Relaxed structures from a DFT study of interstitial B at the 30° Shockley partial in C (Fd-3m)

They can include metastable forms and reference structures, such as a clean host or a free molecule. Learned potentials proposed many of the starting structures, and made any amorphous part.

The defect in the dipole's cell (BC576, charge -1), relaxed in r2SCAN:
577
Lattice="13.4648 -12.3769 0.6472 12.7765 12.3769 -0.4994 0 0 10.0687" pbc="T T T"
C 7.859 4.35 -0.15
C 7.86 5.908 -0.16
C 10.812 3.852 -0.053
C 16.617 4.387 -0.085
C 12.255 5.911 -0.053
C 16.608 5.917 -0.094
C 9.33 6.427 -0.101
C 13.709 6.425 -0.052
C 18.054 6.434 -0.14
C 9.343 7.979 -0.082
C 9.401 1.782 -0.019
C 13.771 1.803 0.015
C 10.847 2.31 -0.013
C 15.206 2.325 -0.011
C 15.177 3.864 -0.047
C 12.265 4.37 -0.043
C 13.718 7.964 -0.037
C 10.817 8.487 -0.04
C 15.168 8.475 -0.049
C 10.855 10.031 0.007
C 15.192 10.013 -0.012
C 12.327 10.546 0.028
C 8.115 -0.292 0.134
C 12.396 -0.26 0.09
C 16.685 -0.269 0.137
C 9.507 0.238 0.079
C 13.826 0.258 0.075
C 8.141 -1.852 0.204
C 16.813 -1.815 0.209
C 18.059 0.238 0.197
C 18.385 -4.385 0.344
C 6.735 -3.939 0.305
C 6.734 -2.453 0.299
C 5.279 -4.427 0.366
C 19.883 -3.896 0.46
C 19.909 -2.384 0.494
C 3.85 -1.857 0.464
C 21.381 -1.809 0.637
C 3.884 -0.28 0.557
C 2.503 0.252 0.619
C 2.627 1.815 0.74
C 25.872 -0.263 0.753
C 24.449 0.265 0.784
C 4.128 2.316 0.806
C 21.472 -0.24 0.858
C 4.16 3.86 0.87
C 21.657 2.379 0.967
C 21.676 3.905 0.988
C 5.644 4.352 0.989
C 20.217 1.88 1.087
C 8.608 3.838 1.148
C 18.784 4.404 1.088
C 18.781 5.928 1.09
C 7.131 6.419 1.077
C 6.025 -0.435 1.2
C 7.182 1.744 1.159
C 8.639 2.293 1.193
C 17.364 2.339 1.195
C 13 3.857 1.225
C 17.345 3.878 1.16
C 10.07 4.364 1.185
C 14.445 4.375 1.212
C 10.063 5.911 1.175
C 14.435 5.912 1.201
C 11.526 6.425 1.202
C 15.882 6.428 1.177
C 11.539 7.969 1.219
C 15.887 7.959 1.188
C 13 8.482 1.232
C 11.654 0.252 1.339
C 15.956 0.258 1.346
C 11.59 1.796 1.271
C 15.932 1.81 1.255
C 13.032 2.316 1.261
C 13.035 10.025 1.273
C 14.492 10.54 1.274
C 11.743 -10.543 1.37
C 13.203 -10.028 1.378
C 13.237 -8.485 1.424
C 14.7 -7.976 1.447
C 13.23 -3.862 1.449
C 13.192 -2.32 1.421
C 10.286 -1.815 1.42
C 14.627 -1.806 1.421
C 10.225 -0.271 1.364
C 14.547 -0.258 1.362
C 18.842 -0.227 1.426
C 7.345 0.203 1.353
C 10.346 -7.962 1.457
C 10.351 -6.428 1.472
C 14.71 -6.433 1.47
C 7.454 -5.936 1.546
C 11.798 -5.914 1.458
C 16.174 -5.925 1.508
C 7.449 -4.416 1.548
C 11.786 -4.376 1.453
C 16.164 -4.379 1.504
C 8.885 -3.881 1.491
C 8.86 -2.344 1.463
C 17.594 -2.323 1.519
C 6.008 -1.907 1.546
C 20.184 0.413 1.469
C 19.12 -6.465 1.64
C 4.556 -3.913 1.649
C 17.628 -3.865 1.555
C 19.068 -1.8 1.589
C 20.607 -4.414 1.73
C 4.571 -2.39 1.666
C 22.086 -3.885 1.818
C 4.736 0.214 1.792
C 22.127 -2.332 1.873
C 23.617 -1.826 1.925
C 1.782 -0.269 1.857
C 0.363 0.26 1.89
C 23.733 -0.258 2.026
C 22.347 0.271 2.081
C 4.864 1.764 2.061
C 22.384 1.851 2.171
C 6.385 2.245 2.309
C 19.497 2.448 2.336
C 6.386 3.818 2.297
C 19.499 3.937 2.331
C 20.956 4.425 2.271
C 7.862 4.346 2.371
C 16.617 4.39 2.429
C 7.861 5.902 2.361
C 16.608 5.921 2.42
C 9.331 6.424 2.419
C 18.055 6.436 2.374
C 9.345 7.977 2.438
C 9.393 1.781 2.501
C 13.769 1.803 2.534
C 18.086 1.852 2.458
C 10.843 2.308 2.506
C 15.204 2.326 2.506
C 10.81 3.851 2.465
C 15.176 3.866 2.469
C 12.264 4.369 2.474
C 12.255 5.911 2.464
C 13.709 6.426 2.465
C 13.72 7.966 2.479
C 10.819 8.486 2.481
C 15.173 8.479 2.467
C 10.86 10.031 2.527
C 15.205 10.019 2.502
C 12.329 10.546 2.549
C 13.911 -10.55 2.623
C 12.394 -0.26 2.613
C 16.71 -0.248 2.624
C 9.467 0.24 2.61
C 13.818 0.258 2.597
C 18.107 0.28 2.596
C 11.044 -10.016 2.654
C 15.385 -10.035 2.652
C 11.068 -8.476 2.695
C 15.423 -8.493 2.707
C 12.519 -7.966 2.692
C 12.527 -6.426 2.712
C 9.626 -5.917 2.743
C 13.981 -5.915 2.723
C 9.616 -4.385 2.738
C 13.969 -4.374 2.719
C 11.055 -3.864 2.711
C 15.422 -3.861 2.738
C 11.022 -2.325 2.682
C 15.382 -2.319 2.704
C 8.118 -1.834 2.726
C 12.455 -1.805 2.664
C 16.829 -1.797 2.721
C 8.023 -0.3 2.662
C 16.898 -7.99 2.762
C 8.182 -6.435 2.78
C 16.911 -6.44 2.786
C 6.716 -3.896 2.825
C 6.701 -2.352 2.819
C 18.384 -5.932 2.86
C 5.276 -4.416 2.881
C 18.382 -4.372 2.852
C 19.863 -3.851 2.929
C 19.855 -2.276 2.917
C 3.885 -1.856 2.977
C 21.402 -1.785 3.118
C 3.989 -0.3 3.061
C 2.551 0.248 3.118
C 20.268 0.434 3.179
C 25.872 -0.262 3.279
C 21.587 -0.223 3.305
C 24.455 0.267 3.309
C 2.64 1.812 3.251
C 4.134 2.31 3.319
C 4.164 3.86 3.384
C 20.255 1.913 3.511
C 21.679 2.4 3.464
C 21.687 3.92 3.499
C 5.646 4.355 3.504
C 18.783 4.427 3.612
C 18.78 5.942 3.613
C 7.124 6.439 3.582
C 7.16 1.737 3.687
C 8.632 2.287 3.713
C 17.365 2.359 3.708
C 8.604 3.834 3.667
C 12.999 3.858 3.742
C 17.343 3.895 3.677
C 10.069 4.361 3.703
C 14.444 4.378 3.727
C 10.063 5.909 3.692
C 14.434 5.914 3.717
C 11.527 6.424 3.719
C 15.88 6.432 3.692
C 11.541 7.968 3.735
C 15.885 7.96 3.705
C 13.003 8.481 3.748
C 18.963 -0.197 3.783
C 15.988 0.269 3.85
C 11.591 1.797 3.787
C 15.938 1.819 3.77
C 13.031 2.317 3.778
C 13.041 10.024 3.787
C 14.497 10.54 3.787
C 11.749 -10.54 3.889
C 13.206 -10.025 3.896
C 13.239 -8.482 3.942
C 13.198 -2.317 3.937
C 10.288 -1.814 3.933
C 14.638 -1.799 3.936
C 10.231 -0.269 3.873
C 14.564 -0.253 3.873
C 7.27 0.202 3.938
C 11.655 0.253 3.851
C 10.353 -7.953 3.972
C 14.702 -7.972 3.964
C 10.355 -6.422 3.988
C 14.713 -6.428 3.988
C 11.801 -5.91 3.975
C 16.178 -5.917 4.025
C 11.788 -4.373 3.97
C 16.171 -4.368 4.02
C 8.887 -3.879 4.003
C 13.234 -3.857 3.967
C 8.862 -2.343 3.975
C 17.607 -2.294 4.024
C 7.456 -5.93 4.055
C 7.45 -4.412 4.054
C 17.638 -3.847 4.068
C 19.083 -1.744 4.055
C 19.12 -6.456 4.153
C 20.597 -4.368 4.229
C 4.551 -3.914 4.171
C 4.561 -2.396 4.202
C 5.982 -1.903 4.157
C 22.08 -3.87 4.329
C 22.112 -2.316 4.383
C 23.61 -1.816 4.439
C 1.797 -0.27 4.363
C 4.658 0.221 4.376
C 0.38 0.26 4.396
C 5.969 -0.431 4.523
C 23.711 -0.249 4.551
C 22.283 0.298 4.595
C 4.843 1.775 4.59
C 22.368 1.862 4.684
C 6.378 2.258 4.829
C 19.535 2.389 4.826
C 6.382 3.825 4.814
C 19.519 3.921 4.835
C 20.964 4.43 4.785
C 18.113 1.865 4.941
C 7.859 4.352 4.884
C 16.611 4.409 4.939
C 7.858 5.914 4.871
C 16.604 5.93 4.934
C 9.33 6.429 4.932
C 18.052 6.444 4.891
C 9.343 7.981 4.95
C 18.209 0.322 5.009
C 9.401 1.782 5.016
C 13.77 1.806 5.048
C 10.846 2.311 5.022
C 15.203 2.332 5.019
C 10.812 3.852 4.983
C 15.174 3.872 4.983
C 12.265 4.371 4.992
C 12.255 5.912 4.982
C 13.709 6.426 4.983
C 13.718 7.965 4.997
C 10.82 8.487 4.993
C 15.168 8.476 4.986
C 10.863 10.031 5.038
C 15.193 10.014 5.023
C 13.92 -10.548 5.136
C 12.396 -0.259 5.128
C 16.765 -0.231 5.103
C 9.506 0.238 5.115
C 13.828 0.261 5.11
C 12.335 10.547 5.061
C 11.043 -10.014 5.17
C 15.39 -10.035 5.167
C 11.07 -8.472 5.212
C 15.426 -8.491 5.222
C 12.522 -7.963 5.209
C 12.53 -6.422 5.229
C 13.985 -5.91 5.24
C 13.975 -4.368 5.236
C 11.056 -3.86 5.228
C 11.023 -2.322 5.199
C 15.396 -2.306 5.218
C 8.141 -1.851 5.239
C 12.459 -1.802 5.181
C 16.849 -1.777 5.23
C 8.115 -0.291 5.17
C 16.901 -7.988 5.277
C 8.183 -6.426 5.296
C 16.914 -6.434 5.302
C 9.628 -5.911 5.26
C 9.616 -4.381 5.255
C 6.735 -3.936 5.338
C 15.431 -3.851 5.255
C 6.734 -2.451 5.333
C 18.385 -5.923 5.375
C 5.279 -4.421 5.399
C 18.385 -4.356 5.366
C 19.86 -3.827 5.439
C 19.858 -2.24 5.421
C 3.85 -1.857 5.498
C 21.389 -1.766 5.633
C 3.884 -0.28 5.592
C 2.504 0.253 5.654
C 25.889 -0.261 5.785
C 21.553 -0.205 5.838
C 24.478 0.268 5.812
C 2.628 1.817 5.775
C 4.129 2.318 5.841
C 4.161 3.864 5.904
C 21.684 2.411 5.986
C 21.692 3.929 6.017
C 5.644 4.358 6.021
C 20.246 1.955 6.061
C 18.785 4.438 6.117
C 18.781 5.947 6.123
C 7.125 6.442 6.093
C 6.024 -0.435 6.235
C 7.182 1.745 6.194
C 8.638 2.294 6.227
C 17.359 2.407 6.191
C 8.607 3.841 6.181
C 17.339 3.917 6.173
C 10.07 4.365 6.219
C 14.445 4.378 6.246
C 10.062 5.913 6.209
C 14.435 5.914 6.236
C 11.526 6.427 6.236
C 15.882 6.431 6.212
C 15.887 7.96 6.223
C 18.909 -0.143 6.253
C 20.274 0.488 6.347
C 11.592 1.797 6.306
C 15.944 1.833 6.274
C 13.033 2.317 6.295
C 13 3.858 6.26
C 11.538 7.971 6.253
C 13 8.483 6.267
C 13.036 10.025 6.308
C 14.492 10.54 6.31
C 11.759 -10.537 6.4
C 13.211 -10.024 6.41
C 10.227 -0.27 6.399
C 14.583 -0.247 6.378
C 7.345 0.204 6.387
C 11.657 0.254 6.374
C 16.014 0.284 6.351
C 13.243 -8.48 6.458
C 14.704 -7.97 6.481
C 10.357 -7.948 6.489
C 10.358 -6.418 6.505
C 14.716 -6.425 6.504
C 11.804 -5.906 6.491
C 16.181 -5.913 6.542
C 11.792 -4.369 6.487
C 16.176 -4.361 6.537
C 8.887 -3.877 6.526
C 13.239 -3.853 6.483
C 8.861 -2.341 6.498
C 13.206 -2.312 6.452
C 17.618 -2.278 6.545
C 10.288 -1.813 6.455
C 14.651 -1.791 6.45
C 7.457 -5.925 6.58
C 7.451 -4.409 6.582
C 17.643 -3.836 6.586
C 6.008 -1.907 6.581
C 19.072 -1.718 6.574
C 19.12 -6.452 6.669
C 20.6 -4.37 6.742
C 4.556 -3.911 6.685
C 4.572 -2.39 6.702
C 22.083 -3.869 6.84
C 4.736 0.215 6.827
C 22.124 -2.32 6.891
C 23.624 -1.821 6.946
C 1.784 -0.269 6.894
C 0.366 0.261 6.927
C 23.766 -0.255 7.047
C 22.401 0.275 7.083
C 4.864 1.766 7.095
C 22.408 1.865 7.192
C 6.385 2.247 7.343
C 19.513 2.493 7.328
C 6.385 3.822 7.329
C 20.966 4.441 7.302
C 18.122 0.469 7.423
C 18.076 1.949 7.412
C 19.509 3.964 7.353
C 7.859 4.352 7.4
C 7.858 5.914 7.388
C 9.328 6.43 7.45
C 18.056 6.438 7.412
C 9.393 1.782 7.535
C 10.844 2.309 7.54
C 15.21 2.329 7.537
C 10.81 3.852 7.499
C 15.179 3.868 7.503
C 12.265 4.37 7.509
C 16.618 4.394 7.463
C 12.255 5.912 7.499
C 16.609 5.923 7.457
C 13.71 6.426 7.5
C 9.34 7.984 7.469
C 13.719 7.966 7.514
C 10.815 8.489 7.513
C 15.173 8.478 7.503
C 15.205 10.018 7.538
C 12.406 -0.258 7.642
C 16.769 -0.203 7.639
C 9.468 0.24 7.645
C 13.839 0.262 7.624
C 13.776 1.805 7.565
C 10.853 10.033 7.56
C 12.324 10.547 7.584
C 13.913 -10.549 7.658
C 11.058 -10.008 7.683
C 15.386 -10.034 7.687
C 11.076 -8.468 7.728
C 15.424 -8.491 7.741
C 12.524 -7.961 7.726
C 12.531 -6.421 7.746
C 11.059 -3.86 7.745
C 11.027 -2.322 7.715
C 15.407 -2.297 7.736
C 12.463 -1.801 7.696
C 8.024 -0.3 7.697
C 16.899 -7.988 7.795
C 8.188 -6.426 7.814
C 16.913 -6.436 7.819
C 9.631 -5.91 7.777
C 13.986 -5.91 7.756
C 9.62 -4.381 7.772
C 13.977 -4.365 7.752
C 15.435 -3.849 7.772
C 8.119 -1.833 7.761
C 16.873 -1.767 7.762
C 18.385 -5.922 7.891
C 5.276 -4.415 7.919
C 18.386 -4.357 7.885
C 6.716 -3.895 7.861
C 6.701 -2.351 7.855
C 19.896 -2.266 7.945
C 20.396 0.48 7.891
C 19.871 -3.831 7.952
C 3.885 -1.856 8.013
C 21.405 -1.784 8.134
C 3.989 -0.3 8.097
C 2.55 0.247 8.154
C 25.868 -0.261 8.319
C 21.608 -0.231 8.276
C 19.141 0.093 8.313
C 24.448 0.268 8.347
C 2.639 1.811 8.286
C 4.133 2.31 8.353
C 4.163 3.86 8.418
C 20.289 1.923 8.469
C 21.694 2.414 8.484
C 21.694 3.927 8.53
C 5.645 4.356 8.537
C 7.126 6.438 8.614
C 7.16 1.737 8.72
C 8.631 2.288 8.746
C 17.367 2.347 8.739
C 8.604 3.837 8.699
C 17.347 3.884 8.717
C 10.069 4.363 8.736
C 18.787 4.412 8.651
C 10.061 5.911 8.725
C 18.782 5.933 8.652
C 15.882 6.427 8.731
C 15.886 7.957 8.742
C 11.594 1.797 8.82
C 15.943 1.818 8.804
C 13.035 2.316 8.811
C 13.001 3.857 8.776
C 14.446 4.375 8.763
C 14.435 5.912 8.753
C 11.525 6.425 8.753
C 11.538 7.97 8.77
C 13.001 8.482 8.783
C 13.036 10.024 8.823
C 14.494 10.539 8.823
C 11.744 -10.541 8.925
C 13.203 -10.026 8.932
C 10.234 -0.269 8.905
C 14.578 -0.252 8.9
C 11.661 0.253 8.882
C 16.009 0.275 8.888
C 13.237 -8.484 8.977
C 14.699 -7.974 8.999
C 10.356 -7.949 9.006
C 10.358 -6.42 9.023
C 14.711 -6.432 9.022
C 11.803 -5.908 9.009
C 11.79 -4.372 9.004
C 8.887 -3.88 9.037
C 13.236 -3.856 9
C 8.863 -2.343 9.009
C 13.202 -2.315 8.968
C 10.29 -1.814 8.966
C 14.646 -1.797 8.968
C 7.27 0.202 8.972
C 7.456 -5.933 9.092
C 16.173 -5.924 9.059
C 7.451 -4.414 9.09
C 16.168 -4.382 9.056
C 17.625 -3.86 9.108
C 17.591 -2.325 9.085
C 19.12 -6.455 9.186
C 4.552 -3.916 9.207
C 4.561 -2.397 9.238
C 5.982 -1.903 9.192
C 20.601 -4.38 9.273
B 19.175 -1.906 9.269
C 22.077 -3.871 9.366
C 22.104 -2.318 9.422
C 18.982 -0.443 9.448
C 1.793 -0.27 9.4
C 4.657 0.221 9.41
C 0.372 0.259 9.434
C 23.595 -1.817 9.477
C 5.969 -0.432 9.558
C 23.675 -0.251 9.591
C 22.219 0.294 9.633
C 4.842 1.775 9.624
C 22.343 1.852 9.723
C 6.382 3.824 9.848
C 20.958 4.407 9.821
C 6.378 2.258 9.863
C 19.529 2.296 9.867
C 19.517 3.871 9.872
C 18.092 1.792 10.005
C 13.914 -10.55 10.172
C 11.029 -10.022 10.208
C 15.387 -10.037 10.202
C 11.062 -8.478 10.248
C 12.516 -7.969 10.245
C 11.022 -2.324 10.232
C 12.457 -1.804 10.214
C 15.423 -8.495 10.256
C 16.898 -7.993 10.312
C 8.178 -6.439 10.333
C 12.525 -6.428 10.264
C 16.91 -6.444 10.337
C 9.625 -5.919 10.295
C 13.979 -5.917 10.274
C 9.614 -4.385 10.29
C 13.968 -4.377 10.27
C 11.054 -3.864 10.262
C 15.419 -3.866 10.29
C 15.376 -2.325 10.262
C 18.382 -5.937 10.413
